{"formula": "MgCd4S5(11-20)", "sg": "R3m", "case": "8.2 Å thick layer", "xc": "EV93", "CBM depth below vacuum [eV]": 3.44}
{"formula": "Mg2CdZnO4(0 1 0)", "sg": "Cm", "case": "6.7 Å thick layer", "xc": "r2SCAN+rVV10", "CBM depth below vacuum [eV]": 3.69}
{"formula": "In3P2As", "sg": "Pmn21", "case": "(100) surface, 4.2 Å film", "xc": "DFT (r2SCAN)", "CBM depth below vacuum [eV]": 3.50}
{"formula": "Na2PtSe2(1 0 0)", "sg": "Cmc21", "case": "3.7 Å thick layer", "xc": "DFT-PBEsol", "CBM depth below vacuum [eV]": 3.02}
{"formula": "HgZn3STe3(0 1 0)", "sg": "Amm2", "case": "21.2 Å thick layer", "xc": "r2SCAN+rVV10", "CBM depth below vacuum [eV]": 4.90}
{"formula": "MgBiS2Br(1 0 0)", "sg": "C2/m", "case": "6.3 Å thick layer", "xc": "rMS-RPBEl", "CBM depth below vacuum [eV]": 3.79}
{"formula": "LaLuO3(11-20)", "sg": "P3m1", "case": "5.6 Å thick layer", "xc": "DFT-PBEsol", "CBM depth below vacuum [eV]": 1.44}
{"formula": "Cs2ZnSnTe4(1 0 0)", "sg": "I-42m", "case": "4.5 Å thick layer", "xc": "HSE12s+SOC", "CBM depth below vacuum [eV]": 3.29}
{"formula": "RbAlSbH(11-20)", "sg": "R3m", "case": "4.4 Å thick layer", "xc": "DFT-PBEsol", "CBM depth below vacuum [eV]": 2.05}
{"formula": "CsCu2Cl2I(1 0 0)", "sg": "P21/m", "case": "14.1 Å thick layer", "xc": "hybrid DFT (HSE06)", "CBM depth below vacuum [eV]": 1.93}
{"formula": "AgCd2GaS4(1 0 0)", "sg": "I-42m", "case": "11.5 Å thick layer", "xc": "HSE12", "CBM depth below vacuum [eV]": 4.65}
{"formula": "TlGaSe2(1 0 0)", "sg": "I4/mcm", "case": "11.9 Å thick layer", "xc": "DFT (r2SCAN)", "CBM depth below vacuum [eV]": 4.96}
{"formula": "KNaZnSe2", "case": "film, in (001) orientation,, thickness t ≈ 8 Å (ordered-cell indices), S substitution at the outermost Se sites", "xc": "DFT (r2SCAN)", "CBM depth below vacuum [eV]": 2.15}
{"formula": "LuVO3 perovskite(0 0 1)", "case": "7.7 Å thick layer", "xc": "hybrid DFT (HSE06)", "remark": "doubtful", "CBM depth below vacuum [eV]": 2.31}
{"formula": "Sr2InNbO6(0 1 0)", "sg": "P21/c", "case": "11.5 Å thick layer", "xc": "r2SCAN+D3(BJ)-ATM", "CBM depth below vacuum [eV]": 2.75}
{"formula": "YHOSe(1 0 0)", "sg": "P21/m", "case": "20.6 Å thick layer", "xc": "r2SCAN+D3(BJ)-ATM", "CBM depth below vacuum [eV]": 2.87}